Computed values

Ti replacing Mo in Mo3Al in Pm-3n was studied in r²SCAN, where its relaxation volume in a 216-site supercell equals 0.7 Å3, its separation between the defect atom and its nearest Mo neighbour equals 2.47 Å and its Bader charge on the Ti point-defect atom equals 1.15 e.
An O atom (bonded to 1 In, 2 Ga and 1 Zn; 3.55 Å from the defect) at an O vacancy (charge +2; the missing O was bonded to 2 In and 2 Zn; nearest metals In at 2.0 Å, Zn at 2.4 Å, In at 2.7 Å, Zn at 2.8 Å and In at 3.4 Å) in amorphous phase of In-Ga-Zn-O with 4:1:1 cation stoichiometry was studied in LAK on r2SCAN geometries (remark: such values missed their lab check; a learned potential made the glass; includes a lasting rearrangement of the glass), where its C_Q (e²qQ/h) of ¹⁷O equals 4.41 MHz.
Within r2SCAN+rVV10, InEt3 adsorbed on amorphous InGaZnO4 with 6.9 OH per nm² (coverage 0.86 per nm², intact) (remark: one small patch, and a learned potential made the glass; the surface is metastable, as it has a lower form) is found to have a d_min(In_ads-O_surf) of 2.29 Å and a maximum adsorption-induced In–C bond length change of 0.029 Å.
Within RPBE-D3//r2SCAN+rVV10, PH3 adsorbed on bare monoclinic HfO2(001) (coverage 0.95 per nm², intact) (remark: not checked against measurements; the surface is metastable, as it has a lower form) is found to have an adsorption energy E_ads (negative = exothermic) of -0.73 eV.
the second intermediate in the aqueous cleavage of the Si-Ge bond of SiH2F-GeH3 (a cluster model of SiGe) by HF2⁻ (3 further explicit waters, etchant at 1 mol/L, associative path; at this point: with the bond broken and a new group on the center) was studied in B3LYP-D4/C-PCM, where its Si–Ge distance to the leaving group equals 3.686 Å.
tetragonal (P42/nmc) HfO2 doped with 12.5 at.% Sn (cation basis) (relaxed lattice parameters and positions (zero stress), one Hf28Sn4O64 SQS, no configurational averaging) was studied in HSE06 on r2SCAN+rVV10 geometries (remark: not checked against measurements; the tetragonal cell is distorted, and is tetragonal only on average), where its calculated bandgap (counting any defect levels) equals 5.6 eV.
the surface reaction Cu(cyclo[CH2CH2CHCHCH2CHCHCH])_ads → Cu_ads + cyclo[CH2CH2CHCHCH2CHCHCH]_ads on Cu(111) was studied in optB88-vdW//rev-vdW-DF2 (remark: this method puts whole depositions too far uphill), where its energy of reaction with all species adsorbed separately equals 0.40 eV.
Within rev-vdW-DF2, NbCl5(g) + 13/2 SiH2I2(g) → NbSi2(s) + 5/4 SiCl4(g) + 13/4 SiI4(g) + 13/2 H2(g) (remark: this method missed its lab check, putting depositions too far uphill) is found to have a reaction energy without zero-point or thermal corrections of -2.43 eV, a ΔG at 200 °C with each gas at 1 bar of -3.62 eV, a ΔG at 300 °C with each gas at 1 bar of -3.83 eV and a ΔG at 400 °C with each gas at 1 bar of -4.05 eV.
An In atom (bonded to 6 O at 2.07 to 2.41 Å) in a-In-Ga-O (cation ratio In:Ga = 1:1) (defect-free, melt-quenched sample 1) was studied in HSE06 on r2SCAN geometries (remark: such values missed their lab check, which had only other elements; a learned potential made the glass; the sign means little, as η is near 1), where its QCC C_Q for In-115 equals 211 MHz.
Within ωB97M-V//ωB97X-D3(BJ), gaseous NiI(NH2)⁻ (anion of: amidoiodonickel) is found to have a ground-state spin multiplicity (2S + 1) of 2.
Within r2SCAN on r2SCAN+rVV10 geometries, a C atom (in C8H10O2Ru; bonded to 2 H, C and Ru; one of 2 alike) of the adsorbed product of the step Ru(dmbd)(CO)3 → Ru(dmbd)(CO)2* + CO* (dmbd = 2,3-dimethylbutadiene) on clean (0001) surface of ruthenium (areal coverage of 0.99 per square nanometer) (remark: the product may have lower forms; a charge-transfer final state, so the main line may lie higher) is found to have a Bader atomic charge q(C) in the core-hole final state, hole charge counted of -1.18 e and a ΔN_Bader of the adsorbate (core-hole state minus ground state, overestimates charge transfer) of 0.86.
Within harmonic transition-state theory on optB88-vdW//rev-vdW-DF2, CH3O(a) → HCHO(a) + H(a) on the Ir(211) facet (remark: the same calculation in rev-vdW-DF2 missed its lab check on barriers) is found to have a log10 k_fwd (s⁻¹) at 200 °C of 8.4, a log10 k_fwd (s⁻¹) at 300 °C of 9.2, a log10 k_fwd (s⁻¹) at 400 °C of 9.7 and a common logarithm of the rate constant of the back reaction in s⁻¹ per site, at 300 °C and unit coverages of 4.9.
wurtzite-type ZnO containing 2.08 at.% substitutional selenium on an anion basis (Zn48O47Se supercell, zero stress, monodomain) was studied in HSE (remark: the same calculation in r2SCAN+rVV10 missed its lab check), where its d33 equals 9.8 pm/V, its d31 equals -4.8 pm/V, its d15 equals -10.1 pm/V and its clamped-film piezoelectric coefficient d33,f along c equals 5.33 pm/V.
The etch step (*N)2(*NH)Si(NH2) + HF(g) → (*N)2SiF(NH2)···*NH2 (HF adding across the Si-N back bond (to *NH)) on β-Si3N4(0001) surface with 6.0 NH2 and 6.0 NH groups per nm² (1.50 nm^2 surface supercell) was studied in RPBE//r2SCAN+rVV10 (remark: not checked against measurements), where its ΔE_ads before reaction (negative if bound) equals -0.50 eV and its reaction energy relative to the separated reactants equals 0.87 eV.
Within HSE, Pd replacing Sn in cassiterite (tin(IV) oxide) is found to have a nearest-neighbor Pd-O distance (charge state +1) of 1.92 Å, a palladium displacement from the lattice site in the +1 charge state of 0.00 Å, a nearest-neighbor Pd-O distance (charge state 0) of 2.01 Å, a palladium displacement from the lattice site in the 0 charge state of 0.00 Å, a nearest-neighbor Pd-O distance (charge state -1) of 2.03 Å and a palladium displacement from the lattice site in the -1 charge state of 0.00 Å.
the reaction Rh(cyclo[CH2CH2CHCHCH2CHCHCH])(Cp)* → Rh(Cp)* + cyclo[CH2CH2CHCHCH2CHCHCH]* on Rh(111) was studied in harmonic transition-state theory on RPBE//rev-vdW-DF2 (remark: a bond is so stretched that an adsorbate may be little more than its pieces; close to its periodic image, so may depend on the cell's size; DFT didn't follow the whole path; the saddle is mainly another motion than the bond's breaking), where its log10 k_fwd (s⁻¹) at 200 °C equals -1.6, its log10 k_fwd (s⁻¹) at 300 °C equals 0.8 and its log10 k_fwd (s⁻¹) at 400 °C equals 2.5.
Within r2SCAN on HSE06 geometries, C in an interstitial position in β-gallium sesquioxide (charge +3, spin 1/2, about Cs symmetry, nucleus: Ga with 6 O at 1.87 to 2.16 Å, 2.56 Å from the atom with the most spin) (remark: this charge is never the stable one; the isotropic part lacks core polarization; in a test radical the isotropic part was over 25% off the all-electron value) is found to have an isotropic hyperfine parameter a(⁶⁹Ga) of 150 MHz and a b(⁶⁹Ga) (axial hf term, A∥ = a + 2b) of 2.50 MHz.
Within ωB97M-V//ωB97X-D3(BJ), the gas-phase dissociation MoCl3(NCMe)2 → MoCl3(NCMe) + MeCN (NCMe: acetonitrile) (remark: not checked against measurements) is found to have a BDE(0 K) of 1.08 eV.
Within ωB97M-V//ωB97X-D3(BJ), IrF3Cl → IrF3 + Cl (gas phase) (remark: not checked against measurements) is found to have a BDE(0 K) of 2.78 eV.
aqueous C6H4O7⁴⁻ (singlet; ligand, in any protonation state: citrate) was studied in ωB97M-V/SMD//B3LYP-D4 with no outer waters, where its charge of the most negative donor atom in the intrinsic atomic orbital basis equals -1.05 e.
Within HSE, a Si atom (bonded to 3 C at 1.81 Å; 0.0 Å from the defect's centre; 1.1 Å into the 4H-SiC from the interface at the Si face (0001) of 4H-SiC) at a Si dangling bond (backed by three C) (charge +1; 1.1 Å into the 4H-SiC from the interface at the Si face (0001) of 4H-SiC) in a stack of SiO2 on the polar faces of 4H-SiC (model 2) (remark: one small model of the interface) is found to have a q_IAO(Si) in the ground state of 1.21 e.
An O atom (neighbours Ga at 1.90 Å (which has 4 O), Zn at 1.99 Å (4 O), In at 2.13 Å (6 O), In at 2.20 Å (6 O)) in amorphous phase of In-Ga-Zn-O with 1:2:1 cation stoichiometry (defect-free, melt-quenched sample 4) was studied in LAK ΔSCF on r2SCAN geometries (remark: not checked against measurements; a learned potential made the glass), where its O 1s binding energy relative to the average for oxygen in the defect-free film equals 0.52 eV.
Within rev-vdW-DF2, the Langmuir–Hinshelwood step H2* + Cl* → HCl* + H* on Al/Co-terminated CoAl(110) (remark: not checked against measurements) is found to have an energy of reaction with all species adsorbed separately of 0.59 eV.
Cd3In in Pm-3m was studied in GGA-PBEsol (remark: not checked against measurements; the lattice has imaginary phonons at 295 K in one or more functionals), where its ballistic conductance per unit area across the (001) plane equals 0.908 ×10¹⁵ S/m², its ballistic conductance per unit area across the (110) plane equals 0.900 ×10¹⁵ S/m², its ballistic conductance per unit area across the (111) plane equals 0.890 ×10¹⁵ S/m² and its ballistic conductance per area, mean over all planes equals 0.898 ×10¹⁵ S/m².